Formula; Symmetry; System; Theory; Mean atomic volume [Å³ per atom]
Sr2P2PoS5; P-1, #2; -; r2SCAN; 26.1
In3SbSeS2; P3m1, #156; -; r²SCAN+rVV10; 28.6
Li2RuF6; P4_2/mnm, #136; -; r2SCAN; 10.7
FeReF6; P-1; -; r²SCAN+U; 13.3
Rb2Cd5Sn3; I4/mmm, #139; -; r2SCAN; 31.9
Ti3MoB2; Amm2; -; r2SCAN; 12.4
MnRuP; P-62m, #189; -; r2SCAN; 13.4
PbBiO2Br (lead bismuth oxybromide); Cmcm, #63; -; r²SCANh; 20.8
CoFe2Se4; C2/m, #12; spin polarisation off; r2SCAN; 17.8
Cs3(N3)Te; Cm, #8; -; r2SCAN; 40.0
NaAgS; Fddd; -; r2SCAN; 23.1
ThRu3Be2; P6/mmm, #191; -; PBEsol; 14.5